Calculated properties

[r2SCAN] Au₃Pd₄YO₁₂ (No. 204): volume = 11.4 Å³ per atom
[r²SCAN + SOC] CeSrGe₂O₇ (No. 5): valence spin splitting = 13 meV, conduction spin splitting = 24 meV
[r2SCAN] InZr₄SiC₂ (No. 187): interband ε2 (0.5 eV) = 41, interband ε2 (0.75 eV) = 29, interband ε2 (1 eV) = 33, interband ε2 (1.25 eV) = 26, interband ε2 (1.5 eV) = 22, interband ε2 (2 eV) = 17
[r2SCAN] PdBi₂Ag₂O₆ (No. 12): calculated least direct gap = 0.87 eV, calculated band gap with spin-orbit coupling = 0.53 eV
[r2SCAN] Ga₂InAg₄ (No. 1): states at the Fermi level = 0.27 per eV per atom
[HSE06] In₂AgTe₃At (No. 8): calculated least direct gap = 1.10 eV, calculated band gap with spin-orbit coupling = 0.87 eV, calculated least direct gap with spin-orbit coupling = 0.87 eV
[r2SCAN] GaRh₂CaGe (No. 107) (remark: metallic, and in good metals electrons carry most of the heat): electronic thermal conductivity by Wiedemann Franz at 300 K = 43 W/(m K), bulk over shear modulus = 2.11, longitudinal sound speed = 4.92 km/s, transverse sound speed = 2.65 km/s, mean sound speed = 2.96 km/s, Debye temperature = 336 K, minimum lattice thermal conductivity = 0.83 W/(m K)
[r²SCAN+rVV10] Ba₃Ge₂Te₆ (No. 139): plasma frequency = 3.24 eV, rms Fermi velocity = 7.93 ×10⁵ m/s, resistivity times mean free path = 41.3 ×10⁻¹⁶ Ω m², lowest plasma frequency = 0.54 eV, highest plasma frequency = 3.94 eV, resistivity times mean free path along best axis = 27.8 ×10⁻¹⁶ Ω m²